DFT results

CaIrTeO6 in P-31c | r²SCAN shifted to the HSE06 gap | refractive index n (λ → ∞) 2.30 | ion-clamped dielectric constant 5.29 | n(589 nm) 2.39 | static electronic birefringence 0.576 | refractive-index anisotropy at 589 nm 1.624 | optical absorption edge at 1 μm⁻¹ (direct transitions only) 1.76 eV
GaGeS3 in C2/m | r²SCAN+rVV10 shifted to the HSE06 gap | refractive index n (λ → ∞) 2.54 | ion-clamped dielectric constant 6.47 | n(589 nm) 2.71 | static electronic birefringence 0.131 | refractive-index anisotropy at 589 nm 0.127 | optical absorption edge at 1 μm⁻¹ (direct transitions only) 2.61 eV
TcI2F2 in Immm | r²SCAN+rVV10 shifted to the HSE06 gap | refractive index n (λ → ∞) 2.50 | ion-clamped dielectric constant 6.25 | n(589 nm) 2.80 | static electronic birefringence 0.807 | refractive-index anisotropy at 589 nm 1.155 | optical absorption edge at 1 μm⁻¹ (direct transitions only) 1.96 eV
C30H24N10O2 in P-1 | r²SCAN+rVV10 shifted to the HSE06 gap | refractive index n (λ → ∞) 1.84 | ion-clamped dielectric constant 3.38 | n(589 nm) 1.90 | static electronic birefringence 0.405 | refractive-index anisotropy at 589 nm 0.471 | Abbe coefficient 17
C16H9ClF3N3O2 in Pc | r²SCAN+rVV10 shifted to the HSE06 gap | refractive index n (λ → ∞) 1.77 | ion-clamped dielectric constant 3.13 | n(589 nm) 1.82 | static electronic birefringence 0.154 | refractive-index anisotropy at 589 nm 0.175 | Abbe coefficient 19
Ti2RhIrSb2 in Pm | r²SCAN shifted to the HSE06 gap | refractive index n (λ → ∞) 3.86 | ion-clamped dielectric constant 14.9 | n(589 nm) 4.73 | static electronic birefringence 0.002 | refractive-index anisotropy at 589 nm 0.009 | optical absorption edge at 1 μm⁻¹ (direct transitions only) 2.31 eV
Na2NiCoF8 in Cmmm | r²SCAN+U shifted to the HSE06 gap | refractive index n (λ → ∞) 1.55 | ion-clamped dielectric constant 2.41 | n(589 nm) 1.58 | static electronic birefringence 0.175 | refractive-index anisotropy at 589 nm 0.195 | Abbe coefficient 24
K2SiH2F4 in C2/m | r²SCAN shifted to the HSE06 gap | refractive index n (λ → ∞) 1.46 | ion-clamped dielectric constant 2.12 | n(589 nm) 1.47 | static electronic birefringence 0.020 | refractive-index anisotropy at 589 nm 0.022 | Abbe coefficient 84
Sn3O4 (tritin tetroxide) in P21/c | r²SCAN+rVV10 shifted to the HSE06 gap | refractive index n (λ → ∞) 2.34 | ion-clamped dielectric constant 5.46 | n(589 nm) 2.53 | static electronic birefringence 0.115 | refractive-index anisotropy at 589 nm 0.195 | optical absorption edge at 1 μm⁻¹ (direct transitions only) 2.81 eV
C11H15Cl6NO3 in P21 | r²SCAN+rVV10 shifted to the HSE06 gap | refractive index n (λ → ∞) 1.66 | ion-clamped dielectric constant 2.74 | n(589 nm) 1.67 | static electronic birefringence 0.053 | refractive-index anisotropy at 589 nm 0.056 | Abbe coefficient 54
K2UO4 (potassium uranate) in Pbam | r²SCAN shifted to the HSE06 gap + SOC | refractive index n (λ → ∞) 1.81 | ion-clamped dielectric constant 3.29 | n(589 nm) 1.85 | static electronic birefringence 0.173 | refractive-index anisotropy at 589 nm 0.200 | Abbe coefficient 30
KAg3F4 in Pm-3n | r²SCAN shifted to the HSE06 gap | refractive index n (λ → ∞) 1.74 | ion-clamped dielectric constant 3.04 | n(589 nm) 1.81 | optical absorption edge at 1 μm⁻¹ (direct transitions only) 2.53 eV | calculated onset–gap separation (E_onset − E_gap) 0.59 eV | optical absorption edge at 10 μm⁻¹ (direct transitions only) 4.83 eV
RbMnTiSe3 in P21/m | r²SCAN+rVV10 shifted to the HSE06 gap | refractive index n (λ → ∞) 2.62 | ion-clamped dielectric constant 6.88 | n(589 nm) 3.22 | static electronic birefringence 0.403 | refractive-index anisotropy at 589 nm 1.166 | optical absorption edge at 1 μm⁻¹ (direct transitions only) 1.82 eV
BaSrCd2F8 in I-4 | r²SCAN shifted to the HSE06 gap | refractive index n (λ → ∞) 1.53 | ion-clamped dielectric constant 2.33 | n(589 nm) 1.54 | static electronic birefringence 0.001 | refractive-index anisotropy at 589 nm 0.001 | Abbe coefficient 78
K2Li2PuSe4 in C2/m | r²SCAN+rVV10 shifted to the HSE06 gap | refractive index n (λ → ∞) 2.34 | ion-clamped dielectric constant 5.49 | n(589 nm) 2.68 | static electronic birefringence 0.251 | refractive-index anisotropy at 589 nm 0.315 | optical absorption edge at 1 μm⁻¹ (direct transitions only) 1.70 eV
Sr2CdAsP in Cmc21 | r²SCAN+rVV10 shifted to the HSE06 gap | refractive index n (λ → ∞) 2.91 | ion-clamped dielectric constant 8.46 | n(589 nm) 3.47 | static electronic birefringence 0.054 | refractive-index anisotropy at 589 nm 0.074 | optical absorption edge at 1 μm⁻¹ (direct transitions only) 1.62 eV
Na2UB2O7 in C2/c | r²SCAN shifted to the HSE06 gap | refractive index n (λ → ∞) 1.73 | ion-clamped dielectric constant 3.01 | n(589 nm) 1.76 | static electronic birefringence 0.096 | refractive-index anisotropy at 589 nm 0.096 | Abbe coefficient 36
Ag2UBr6 in R-3 | r²SCAN+U shifted to the HSE06 gap | refractive index n (λ → ∞) 1.99 | ion-clamped dielectric constant 3.94 | n(589 nm) 2.06 | static electronic birefringence 0.044 | refractive-index anisotropy at 589 nm 0.056 | Abbe coefficient 14
Pd2PoO4 in I41/a | r²SCAN shifted to the HSE06 gap + SOC | refractive index n (λ → ∞) 3.22 | ion-clamped dielectric constant 10.3 | n(589 nm) 3.61 | static electronic birefringence 0.020 | refractive-index anisotropy at 589 nm 0.100 | optical absorption edge at 1 μm⁻¹ (direct transitions only) 1.52 eV
NaNi(SO4)F·2H2O in P21/m | r²SCAN+U shifted to the HSE06 gap | refractive index n (λ → ∞) 1.56 | ion-clamped dielectric constant 2.42 | n(589 nm) 1.57 | static electronic birefringence 0.017 | refractive-index anisotropy at 589 nm 0.018 | Abbe coefficient 76
RbTl2UCl8 in P2/m | r²SCAN+rVV10 shifted to the HSE06 gap | refractive index n (λ → ∞) 1.92 | ion-clamped dielectric constant 3.67 | n(589 nm) 2.03 | static electronic birefringence 0.109 | refractive-index anisotropy at 589 nm 0.338 | optical absorption edge at 1 μm⁻¹ (direct transitions only) 2.00 eV
KNaRuBr6 in P312 | r²SCAN+rVV10 shifted to the HSE06 gap | refractive index n (λ → ∞) 2.02 | ion-clamped dielectric constant 4.10 | n(589 nm) 2.32 | static electronic birefringence 0.028 | refractive-index anisotropy at 589 nm 0.091 | optical absorption edge at 1 μm⁻¹ (direct transitions only) 1.67 eV
RbAgPtF6 in P312 | r²SCAN shifted to the HSE06 gap | refractive index n (λ → ∞) 1.54 | ion-clamped dielectric constant 2.38 | n(589 nm) 1.56 | static electronic birefringence 0.048 | refractive-index anisotropy at 589 nm 0.057 | Abbe coefficient 36
La3CoWO6S3 in P63/m | r²SCAN shifted to the HSE06 gap | refractive index n (λ → ∞) 2.61 | ion-clamped dielectric constant 6.83 | n(589 nm) 3.46 | static electronic birefringence 0.160 | refractive-index anisotropy at 589 nm 0.381 | optical absorption edge at 1 μm⁻¹ (direct transitions only) 2.06 eV
ordered FrBr0.5Cl0.5 in R-3m | r²SCAN+rVV10 shifted to the HSE06 gap | refractive index n (λ → ∞) 1.64 | ion-clamped dielectric constant 2.68 | n(589 nm) 1.66 | static electronic birefringence 0.002 | refractive-index anisotropy at 589 nm 0.002 | Abbe coefficient 41
C30H24Cl2N8O2 in P-1 | r²SCAN+rVV10 shifted to the HSE06 gap | refractive index n (λ → ∞) 1.81 | ion-clamped dielectric constant 3.27 | n(589 nm) 1.87 | static electronic birefringence 0.396 | refractive-index anisotropy at 589 nm 0.477 | Abbe coefficient 16
Cs2SbCl4F2 in P-1 | r²SCAN+rVV10 shifted to the HSE06 gap | refractive index n (λ → ∞) 2.09 | ion-clamped dielectric constant 4.37 | n(589 nm) 1.66 | static electronic birefringence 0.911 | refractive-index anisotropy at 589 nm 0.509 | optical absorption edge at 1 μm⁻¹ (direct transitions only) 1.15 eV
RbNaUCl6 in P-31c | r²SCAN+U shifted to the HSE06 gap | refractive index n (λ → ∞) 1.60 | ion-clamped dielectric constant 2.57 | n(589 nm) 1.63 | static electronic birefringence 0.008 | refractive-index anisotropy at 589 nm 0.010 | Abbe coefficient 36
Na2Cu3Ge4O12 in P-1 | r²SCAN shifted to the HSE06 gap | refractive index n (λ → ∞) 1.78 | ion-clamped dielectric constant 3.17 | n(589 nm) 1.81 | static electronic birefringence 0.127 | refractive-index anisotropy at 589 nm 0.153 | Abbe coefficient 31
Cs2HgIBr3 in P21/m | r²SCAN+rVV10 shifted to the HSE06 gap | refractive index n (λ → ∞) 1.85 | ion-clamped dielectric constant 3.43 | n(589 nm) 1.92 | static electronic birefringence 0.087 | refractive-index anisotropy at 589 nm 0.098 | Abbe coefficient 17
AgNi2RuO6 in R3 | r²SCAN+U shifted to the HSE06 gap | refractive index n (λ → ∞) 3.95 | ion-clamped dielectric constant 15.6 | n(589 nm) 3.02 | static electronic birefringence 0.195 | refractive-index anisotropy at 589 nm 0.130 | optical absorption edge at 1 μm⁻¹ (direct transitions only) 1.32 eV
C12H8F2N2 in P21/c | r²SCAN+rVV10 shifted to the HSE06 gap | refractive index n (λ → ∞) 1.91 | ion-clamped dielectric constant 3.64 | n(589 nm) 2.03 | static electronic birefringence 0.726 | refractive-index anisotropy at 589 nm 0.964 | optical absorption edge at 1 μm⁻¹ (direct transitions only) 3.34 eV